Calculated properties

We ran r²SCAN on a neutral P antisite on the N site (site 1 of 3) in B₅N₃P₂ (space group R3m) (40-atom supercell, elemental reference states) and found that its formation energy is 1.36 eV.
We ran HSE on a neutral La vacancy in LaNi2O4 (space group I41/a) (28-atom cell, from the pure elements) (remark: doubtful: it includes the strain energy of another functional's geometry) and found that its formation energy is 10.45 eV.
When a neutral vacant S site (site 2 of 2) in Al₂S₂ClBr (space group Cm) (36-atom supercell, elemental reference states) is calculated with rVV10, the formation energy is 3.84 eV.
We ran r²SCAN on a neutral vacant Sc site (site 1 of 3) in Sc₃PTe (space group P1̄) (30-atom supercell, elemental reference states) and found that its formation energy is 1.44 eV.
When a neutral vacant Zn site (site 1 of 5) in Ca-Ni-Zn compound Ca₂NiZn₇ (space group P4̄m2) (30-atom supercell, elemental reference states) is calculated with HSE (remark: doubtful: it includes the strain energy of another functional's geometry), the formation energy is -0.21 eV.
We ran MACE-MPA-0 (machine-learned potential) on a neutral Ti antisite on the Sr site in strontium tantalum titanium oxide Sr₄TaTi₃O₁₂ (space group Im3̄m) (40-atom supercell, elemental reference states) and found that its formation energy is 5.05 eV.
We ran HSE on a neutral Ti antisite on the Rh site in Ti-Rh-Co compound TiRhCo₂ (space group P4/mmm) (32-atom supercell, elemental reference states) (remark: doubtful: it includes the strain energy of another functional's geometry) and found that its formation energy is 0.42 eV.
When a neutral vacant C site in yttrium iron carbide YFeC (space group P4₂/mmc) (24-atom supercell, elemental reference states) is calculated with MACE-MPA-0 (machine-learned potential), the formation energy is 1.09 eV.
When a neutral vacant Si site (site 6 of 10) in tin silicide SnSi₅ (space group P1) (supercell of 36 atoms, under tin-rich conditions) is calculated with GGA-PBEsol (remark: doubtful), the formation energy is 1.62 eV.
We ran DFT-LDA on a neutral Zr interstitial in Sc-Hf-Zr compound ScHfZr₆ (space group P6̄m2) (24-atom supercell, elemental reference states) (remark: doubtful: it includes the strain energy of another functional's geometry) and found that its formation energy is 1.59 eV.
When a neutral Y vacancy (next to 2 Al and 4 Cl) in Y4AlCl5 (space group P-1) (30-atom cell, from the pure elements) is calculated with DFT-LDA (remark: doubtful: it includes the strain energy of another functional's geometry), the formation energy is 1.19 eV.
We ran r2SCAN-L on a neutral Si-on-Ge antisite in CaAg2GeSi (space group I4mm) (25-atom cell, from the pure elements) (remark: doubtful: it includes the strain energy of another functional's geometry) and found that its formation energy is 0.07 eV.